DFT results

Compound  Symmetry  Case  Theory  Remark  Result  observed
PdS2Br6  P-1  -  r2SCAN+D3(BJ)  -  K<sub>0</sub> 14 GPa  -
FrHgLiSe<sub>2</sub>  I-4m2, tetragonal  -  r2SCAN0  -  theoretical E<sub>gap</sub> 2.44 eV  -
MoPt<sub>2</sub>SnTe<sub>8</sub>  P2/m, monoclinic  -  LDA  -  DOS within ~0.4 eV of E<sub>F</sub> 0.583 states/eV per atom  -
AuCu<sub>21</sub>Ir<sub>2</sub>  P2/m, monoclinic  -  PBEsol  -  ΔH<sub>f</sub> 0.05 eV/atom  -
AuRu<sub>4</sub>Ta  F-43m, cubic  keeping the TaFe<sub>4</sub>Au lattice  PBEsol+DMFT  -  largest local d moment surviving at long times in the paramagnet 0.131 Bohr magnetons; max. instantaneous d moment 1.515 Bohr magnetons; m*/m<sub>band</sub> 1.173  -
C<sub>10</sub>H<sub>10</sub>Br<sub>2</sub>N<sub>2</sub>Pd  C2/m, monoclinic  ε<sub>biax</sub> = -1% in the (100) plane  r2SCAN+rVV10  -  mean atomic volume 11.6 Å^3/atom  -
Li<sub>7</sub>O<sub>6</sub>Ta  R3, rhombohedral  [11-20], [1-100] shear strain component = +1.5%  vdW-DF-C09  doubtful  effective mass of electrons 2.50 mₑ  -
CoMoPt<sub>6</sub>  P4/mmm, tetragonal  -  HSE06  not the ground state  magnetic moment 0.00 μB per atom  -
Pt<sub>2</sub>Si<sub>2</sub>Sn  P6<sub>3</sub>/mmc, hexagonal  -  r2SCAN+SOC  -  DOS within ~0.2 eV of E<sub>F</sub> 0.261 states/eV per atom  -
Al<sub>2</sub>AsB<sub>2</sub>P<sub>3</sub>  P3m1, trigonal  -  LDA  -  DOS within ~0.2 eV of E<sub>F</sub> 0.086 states/eV per atom  -
C<sub>2</sub>H<sub>4</sub>N<sub>2</sub>Se<sub>2</sub>  P2<sub>1</sub>/c, monoclinic  -  rVV10  -  m<sub>h</sub>* (harmonic average over directions) 1.224 mₑ  -
Au<sub>3</sub>La<sub>2</sub>O<sub>6</sub>Y  C2/m, monoclinic  -  BLYP  doubtful: it includes the strain energy of another functional's geometry  ΔH<sub>f</sub> -2.37 eV/atom  -
Li<sub>3</sub>Nb<sub>2</sub>Pt  Pmm2, orthorhombic  -  r2SCAN  -  DOS within ~0.2 eV of E<sub>F</sub> 0.543 states/eV per atom  -
RbSe<sub>2</sub>Yb  R-3m, rhombohedral  ε<sub>biax</sub> = -0.5% in the (0001) plane  HSE06  -  theoretical density 5.883 g/cm^3  -
Mn3SnN  Cmcm  -  HSE06  doubtful: it relaxed to a cell whose proportions differ from the given one's by over 8%  DOS within ~0.2 eV of E<sub>F</sub> 0.200 states/eV per atom; DOS spin polarization near E<sub>F</sub> 59.18 %; highest spin moment of any atom 4.153 Bohr magnetons  Mn3SnN (T1 tetragonal (c/a > 1)): ordered moment = 3.5 μB (for Mn, Mn(III) site, approximate, preliminary data, neutron diffraction)
XeF4  I4/m  -  PET-MAD-S 1.6+D3(BJ) (machine-learned potential)  -  lowest optical-branch frequency at the BZ center (negative for an imaginary mode) 116.7 cm^-1  -